Crystal	Symmetry	Theory	Result
Ba2SrGa2	P-3m1	r²SCAN	density of states at the Fermi level 0.27 per eV per atom
La4Rh7Bi6	Im-3m	r²SCAN	average Bader charge of La 1.52 e; average Bader charge of Rh -0.67 e; average Bader charge of Bi -0.23 e
CsKFe4S6	Amm2	r²SCAN	electron effective mass m* 19.00 m_e
C14H10ClNO3S	P-1	HSE06	theoretical energy gap 3.6 eV
YPt4Zn8	I4/mmm	r²SCAN	unscreened Drude ħω_p 5.38 eV; minimum unscreened ħω_p over polarizations 4.38 eV; lowest plasmon excitation energy 13.67 eV; plasmonic FOM (−Re ε/Im ε) at 633 nm 1.1; solar energy absorption of an opaque layer 31 %; T_lum (film thickness 10 nm) 44 %
GaMo3S6	Imm2	r²SCAN	electron effective mass m* 1.10 m_e
Cs2CrH4F10	P2_1/c	r2SCAN+U	K/μ 2.55; longitudinal wave velocity 2.78 km/s; S-wave velocity VS 1.41 km/s; average elastic wave velocity vm 1.58 km/s; θD 192 K; κph,min 0.52 W m⁻¹ K⁻¹
RbTlB2Br8	R-3	r2SCAN+rVV10	electron occupation of the 4p subshell per bromine atom 5.2; bromine 4p band centre (filled states only, valence band top at zero) -1.62 eV
Cu2ZnSiTe2S2	C2	r²SCAN	bulk modulus K 69 GPa
Suzuki-phase Na6FeCl8	-	HSE06	theoretical energy gap 4.0 eV
TlMnGe2Br8	P-1	HSE06	theoretical energy gap 0.8 eV
BaZnGa2Si	Imm2	r²SCAN	G-modulus 41.9 GPa; Young's modulus 102 GPa; Poisson ratio (ν) 0.22; density 5.74 g/cc; K 59.8 GPa; AU 0.26
Eu7Au3	P6_3mc	r²SCAN	DOS at EF with SOC 1.14 per eV per atom
Ti4NiN2	Cmcm	r²SCAN	resistivity × MFP, worst axis 28.6 ×10⁻¹⁶ Ω m²
Ba3Au4	Immm	r²SCAN	C44 15.5 GPa; C55 12.0 GPa; C66 22.3 GPa
Sr3RhRu2O9	P-3m1	r²SCAN	volume per atom 12 Å³ per atom
KAgZnS2	Cmme	r2SCAN+rVV10	volume per atom 24 Å³ per atom
HfRu2Zn	P4/mmm	r²SCAN	abs(CQ) for Ru 2.91 MHz; frequency of the uppermost Ru NQR line 0.872 MHz; zinc electric field gradient (Vzz) 0.02 ×10²¹ V/m²
MgGa2Ge	P4/mmm	r²SCAN	ε′(633 nm) -36; imaginary part of the relative permittivity at 633 nm 22
Sc4ZrCo	C2/m	r²SCAN	logarithmic derivative of the magnetic moment with respect to volume 2.51; K 65.6 GPa
Li2MgHgF8	Cmmm	r²SCAN	energy above the convex hull 71 meV atom⁻¹; E_coh 3.42 eV/atom; density 4.69 g/cc; heat of formation with spin-orbit effects included -2.399 eV/atom
monoclinic double perovskite Sr2CrSbO6	C2/m	r2SCAN+U shifted to the HSE06 gap	threshold energy for direct absorption of 1 per micrometer 3.99 eV; theoretical onset–gap separation (E_onset − E_gap) 0.59 eV; threshold energy for direct absorption of 10 per micrometer 5.46 eV; absorption coefficient at 589 nm from direct transitions 0.00 per μm; η_max of an ideal 0.5 μm thick solar cell (direct transitions only) 0.4 %
La5AuGe2	I4/mcm	r²SCAN	magnetic moment 0.1 Bohr magnetons per atom
Ba2Rh3	P-3m1	r2SCAN+rVV10	ε′(633 nm) -5.2; imaginary part of the relative permittivity at 633 nm 12
ScCoIn	Cmcm	r2SCAN + spin-orbit coupling	magnetocrystalline anisotropy constant 0.23 MJ/m³; magnetocrystalline anisotropy energy 0.076 meV per magnetic atom; magnetocrystalline anisotropy field μ₀H_A 2.2 T; magnetic hardness parameter 2.07; theoretical maximum energy product 13 kJ/m³; spin-only magnetisation 0.26 T
Bi2SbTe	R-3m	r2SCAN+rVV10	Bi 6s partial density of states at the Fermi level per eV per Bi atom 0.016; Bi 6p partial density of states at the Fermi level per eV per Bi atom 1.08; Sb 5s partial density of states at the Fermi level per eV per Sb atom 0.10; Sb 5p partial density of states at the Fermi level per eV per Sb atom 0.20; Te 5s partial density of states at the Fermi level per eV per Te atom 0.096; Te 5p partial density of states at the Fermi level per eV per Te atom 0.25
Ba3Zn2In2	C2/m	r²SCAN	interband ε2 at 0.5 eV 50; interband ε2 at 0.75 eV 34; interband ε2 at 1 eV 29; interband ε2 at 1.25 eV 27; interband ε2 at 1.5 eV 21; interband ε2 at 2 eV 7.9
Sc3Cu4Ge2Si2	Immm	r²SCAN	shortest Cu–Si bond length 2.33 Å; shortest Cu–Ge bond length 2.45 Å; shortest Sc–Si bond length 2.85 Å; shortest Sc–Cu bond length 2.86 Å
Al5O8	P6_3mc	r²SCAN	theoretical band gap of the insulating spin channel 6.51 eV
Hf2Fe3Ir	R-3m	r²SCAN	Hf magnetic moment -0.38 μB; Fe magnetic moment 2.68 μB; Ir magnetic moment 0.41 μB
TaPdTe2	P2_1/c	r2SCAN+rVV10	density of states at the Fermi level 0.33 per eV per atom
CsNa2TeCl	Cmcm	r2SCAN+rVV10	electron effective mass m* 0.30 m_e